Computed values

formula & symmetry & case & functional & remark & result \\
\hline
Sc2In & P63/mmc & neutral Sc vacancy (11-fold site), 36-atom cell & PBE & - & mean outward shift of the defect site's first shell of neighbours -0.092 Å; largest shift of a host atom 0.112 Å \\
Sn2S3Se & Cm & - & HSE06@PBE & - & calculated smallest direct gap 1.989 eV \\
BaAg$_{2}$Ga(11$\bar{2}$0) surface & R$\bar{3}$m & 9.1 Å slab & optB88-vdW & doubtful: it includes the strain energy of another functional's geometry & surface energy 0.8 J/m² \\
NaBiSSe(100) surface & Pmn2$_{1}$ & 6.3 Å slab & SevenNet-0 (machine-learned potential) & - & surface energy 0.2 J/m² \\